{"compound": "AuSn2Sb", "space_group": "R-3m", "method": "PET-OMat-S (machine-learned potential)", "shear modulus (VRH average) [GPa]": 25.82, "VRH-averaged elastic modulus E [GPa]": 67.08, "C11 [GPa]": 91.01, "C12 [GPa]": 38.91, "C13 [GPa]": 40.69, "C33 [GPa]": 78.49}
{"compound": "ordered Sn₀.₅Ge₀.₅S", "space_group": "Pm", "method": "rVV10", "shear modulus (VRH average) [GPa]": 17.37, "VRH-averaged elastic modulus E [GPa]": 42.92, "polycrystalline Poisson's ratio ν (Hill average)": 0.235}
{"compound": "AuPt₇", "space_group": "Fm3̄m", "method": "DFT (PBEsol)", "shear modulus (VRH average) [GPa]": 65.05, "VRH-averaged elastic modulus E [GPa]": 180.8, "C11 [GPa]": 327.4, "C12 [GPa]": 244.8, "C44 [GPa]": 88.22, "polycrystalline Poisson's ratio ν (Hill average)": 0.389}
{"compound": "GdO₁₂Sc₅Te", "space_group": "P1", "method": "DFT (PBEsol)", "shear modulus (VRH average) [GPa]": 75.20, "VRH-averaged elastic modulus E [GPa]": 195.7, "maximum phonon frequency at Γ (simulation cell) [cm⁻¹]": 718.1, "largest local spin magnetic moment μ_spin [μ_B]": 6.819, "ΔE_mix vs. R3̄ Gd₆TeO₁₂ and R3̄ Sc₆TeO₁₂ [meV/atom]": 14.52, "polycrystalline Poisson's ratio ν (Hill average)": 0.301}
{"compound": "AsGaPTl", "space_group": "R3m", "method": "PET-MAD-S 1.6 (machine-learned potential)", "shear modulus (VRH average) [GPa]": 29.54, "VRH-averaged elastic modulus E [GPa]": 76.06, "C11 [GPa]": 101.5, "C12 [GPa]": 38.19, "C13 [GPa]": 34.14, "C33 [GPa]": 122.0}
{"compound": "ordered Cd₀.₂Hg₀.₂Zn₀.₆S", "space_group": "Imm2", "method": "Stillinger-Weber (force field)", "shear modulus (VRH average) [GPa]": 26.35, "VRH-averaged elastic modulus E [GPa]": 70.87, "polycrystalline Poisson's ratio ν (Hill average)": 0.345, "longitudinal sound velocity vl (polycrystalline) [km/s]": 4.664, "vt (polycrystal) [km/s]": 2.270, "θD from elastic constants [K]": 272.1}
{"compound": "AlBF₈Mg", "space_group": "Cm", "method": "HSE06+D3(BJ)", "shear modulus (VRH average) [GPa]": 16.68, "VRH-averaged elastic modulus E [GPa]": 41.75, "maximum phonon frequency at Γ (simulation cell) [cm⁻¹]": 1191, "polycrystalline Poisson's ratio ν (Hill average)": 0.252}
{"compound": "gallium(III) phosphate (GaPO₄)", "space_group": "C222₁", "method": "r2SCAN meta-GGA", "shear modulus (VRH average) [GPa]": 24.66, "VRH-averaged elastic modulus E [GPa]": 49.68, "polycrystalline Poisson's ratio ν (Hill average)": 0.007, "longitudinal sound velocity vl (polycrystalline) [km/s]": 3.903, "vt (polycrystal) [km/s]": 2.750}
{"compound": "ReW₂", "space_group": "Cmmm", "method": "MACE-MPA-0 (machine-learned potential)", "shear modulus (VRH average) [GPa]": 129.3, "VRH-averaged elastic modulus E [GPa]": 345.7, "polycrystalline Poisson's ratio ν (Hill average)": 0.336, "longitudinal sound velocity vl (polycrystalline) [km/s]": 5.169, "vt (polycrystal) [km/s]": 2.566, "θD from elastic constants [K]": 343.1}
{"compound": "CrCu₂GaO₄", "space_group": "C2/m", "method": "r2SCAN meta-GGA", "shear modulus (VRH average) [GPa]": 63.66, "VRH-averaged elastic modulus E [GPa]": 170.3, "largest local spin magnetic moment μ_spin [μ_B]": 2.557, "polycrystalline Poisson's ratio ν (Hill average)": 0.337, "longitudinal sound velocity vl (polycrystalline) [km/s]": 6.588, "vt (polycrystal) [km/s]": 3.263}
{"compound": "ordered ZrS₀.₅Se₁.₅", "space_group": "P3̄m1", "method": "GFN1-xTB (tight binding)", "remark": "doubtful: it relaxed to a cell whose proportions differ from the given one's by over 8%", "shear modulus (VRH average) [GPa]": 15.31, "VRH-averaged elastic modulus E [GPa]": 40.74, "C11 [GPa]": 89.31, "C12 [GPa]": 27.06, "C13 [GPa]": 21.76}
{"compound": "InSbTe₂", "space_group": "R3̄m", "method": "DFT (PBEsol)", "shear modulus (VRH average) [GPa]": 22.75, "VRH-averaged elastic modulus E [GPa]": 57.50, "C11 [GPa]": 73.11, "C12 [GPa]": 21.12, "C13 [GPa]": 32.31, "C33 [GPa]": 49.39}
{"compound": "CsI₄K₂Tl", "space_group": "P2/m", "method": "SevenNet-l3i5 (machine-learned potential)", "shear modulus (VRH average) [GPa]": 3.10, "VRH-averaged elastic modulus E [GPa]": 8.40, "polycrystalline Poisson's ratio ν (Hill average)": 0.357, "longitudinal sound velocity vl (polycrystalline) [km/s]": 1.892, "vt (polycrystal) [km/s]": 0.893, "θD from elastic constants [K]": 81.56}
{"compound": "As₇Ga₂In₅", "space_group": "I4̄m2", "method": "DFT (PBEsol)", "shear modulus (VRH average) [GPa]": 29.42, "VRH-averaged elastic modulus E [GPa]": 75.60, "C11 [GPa]": 103.1, "C12 [GPa]": 26.58, "C13 [GPa]": 45.59, "C33 [GPa]": 85.45}
{"compound": "Cu₂MgSeSiTe₃", "space_group": "Cm", "method": "SevenNet-0 (machine-learned potential)", "shear modulus (VRH average) [GPa]": 13.07, "VRH-averaged elastic modulus E [GPa]": 35.91, "polycrystalline Poisson's ratio ν (Hill average)": 0.374, "longitudinal sound velocity vl (polycrystalline) [km/s]": 3.619, "vt (polycrystal) [km/s]": 1.623, "θD from elastic constants [K]": 182.1}
{"compound": "AgIrNbPt", "space_group": "Pmmm", "method": "MACE-MPA-0 (machine-learned potential)", "shear modulus (VRH average) [GPa]": 85.75, "VRH-averaged elastic modulus E [GPa]": 228.3, "polycrystalline Poisson's ratio ν (Hill average)": 0.331, "longitudinal sound velocity vl (polycrystalline) [km/s]": 4.711, "vt (polycrystal) [km/s]": 2.367, "θD from elastic constants [K]": 314.0}
{"compound": "CdLuOP", "space_group": "R3̄m", "method": "MACE-MPA-0 (machine-learned potential)", "shear modulus (VRH average) [GPa]": 42.51, "VRH-averaged elastic modulus E [GPa]": 113.3, "C11 [GPa]": 161.2, "C12 [GPa]": 80.03, "C13 [GPa]": 91.68, "C33 [GPa]": 169.5}
{"compound": "rock salt zinc monoxide", "space_group": "Fm3̄m", "method": "DFT (PBEsol)", "shear modulus (VRH average) [GPa]": 69.30, "VRH-averaged elastic modulus E [GPa]": 185.1, "C11 [GPa]": 257.5, "C12 [GPa]": 152.0, "C44 [GPa]": 83.15, "experiment": "ZnO (P63mc): shear modulus = 44.3 GPa; ZnO (hexagonal, P63mc): Young's modulus = 122 GPa (polycrystal, 293 K)"}
{"compound": "Co₄Ge₄Zr₃", "space_group": "Immm", "method": "PET-OMat-S (machine-learned potential)", "shear modulus (VRH average) [GPa]": 87.07, "VRH-averaged elastic modulus E [GPa]": 220.8, "polycrystalline Poisson's ratio ν (Hill average)": 0.268, "longitudinal sound velocity vl (polycrystalline) [km/s]": 5.849, "vt (polycrystal) [km/s]": 3.294, "θD from elastic constants [K]": 441.9}
{"compound": "Al₃Ru₂Ta", "space_group": "P4mm", "method": "MACE-MPA-0 (machine-learned potential)", "shear modulus (VRH average) [GPa]": 98.45, "VRH-averaged elastic modulus E [GPa]": 252.3, "C11 [GPa]": 323.5, "C12 [GPa]": 153.9, "C13 [GPa]": 134.0, "C33 [GPa]": 257.0}
{"compound": "HfO₄Sc₂", "space_group": "Cmmm", "method": "SevenNet-0 (machine-learned potential)", "shear modulus (VRH average) [GPa]": 48.41, "VRH-averaged elastic modulus E [GPa]": 126.5, "polycrystalline Poisson's ratio ν (Hill average)": 0.306, "longitudinal sound velocity vl (polycrystalline) [km/s]": 5.268, "vt (polycrystal) [km/s]": 2.785, "θD from elastic constants [K]": 398.0}
{"compound": "KHBr2", "space_group": "C2/c", "method": "DFT (PBEsol)", "shear modulus (VRH average) [GPa]": 3.26, "VRH-averaged elastic modulus E [GPa]": 8.73, "polycrystalline Poisson's ratio ν (Hill average)": 0.338, "longitudinal sound velocity vl (polycrystalline) [km/s]": 2.218, "vt (polycrystal) [km/s]": 1.097}
{"compound": "GaGeKS₄", "space_group": "I4̄", "method": "DFT (PBEsol)", "shear modulus (VRH average) [GPa]": 12.88, "VRH-averaged elastic modulus E [GPa]": 32.57, "C11 [GPa]": 50.23, "C12 [GPa]": 12.37, "C13 [GPa]": 14.82}
{"compound": "cadmium carbodiimide (CdCN₂)", "space_group": "C2/m", "method": "PET-OMAD-S (machine-learned potential)", "shear modulus (VRH average) [GPa]": 21.47, "VRH-averaged elastic modulus E [GPa]": 59.77, "polycrystalline Poisson's ratio ν (Hill average)": 0.392, "longitudinal sound velocity vl (polycrystalline) [km/s]": 4.998, "vt (polycrystal) [km/s]": 2.104, "θD from elastic constants [K]": 300.9}